DFT results

interstitial C at the asymmetric 86° grain boundary (8 -9 1 5)/(4 -3 -1 -15) in hcp Ru, site ranked 62 of 84 from the most stable by a learned potential, 0.97 solute atoms per nm² | r²SCAN (remark: not checked against measurements) | segregation energy E_seg, referenced to the lowest-energy site in bulk Ru (negative means segregation is favorable) -0.04 eV